First-principles data

r2SCAN+D4 predicts that cubic antiperovskite Na3OCl has a computed maximum gap around the Fermi energy of 2.765 eV and a computed energy gap between occupied and unoccupied states of 2.765 eV.
GGA-PBE gives the (10-10) surface of 2H delafossite GaCuO2 (slab thickness = 5.2 Å) a mean NN distance of 1.878 Å, a vertical distance between the film's topmost and bottommost nuclei of 4.296 Å and a minimum nearest-neighbour distance of 1.856 Å.
GGA-PBEsol gives the (0001) surface of D019 Ni3Sn (slab thickness = 10.5 Å) a surface energy σ of 1.67 J m⁻².
PBE0@PBE predicts that the (0001) surface of GaAlO3 (space group R-3, rhombohedral) (slab thickness = 13.4 Å) has an ionization potential of 8.22 eV.
GGA-PBE predicts that the (110) surface of B2 YCu (slab thickness = 7.4 Å) has a vacuum work function of 3.22 eV.
GGA-PBEsol gives Li3Ag (space group Pm-3m, cubic) a crystal density of 3.304 g/cc, a mean NN distance of 2.838 Å, a lattice parameter a of 4.014 Å, an average distance from Li to its 12 nearest neighbors of 2.838 Å and an average distance from Ag to its 12 nearest neighbors of 2.838 Å.
GGA-PBE gives the (010) surface of VWGe2Si2 (space group Cmmm, orthorhombic) (slab thickness = 4.0 Å) a vacuum work function of 4.45 eV.
r2SCAN+D3(BJ) gives a two-dimensional crystal of ordered Sn0.5Ge0.5S0.5Se1.5 (space group Pm, monoclinic) (1-layer-thick film) a cleavage energy Ecl of 0.31 J m⁻².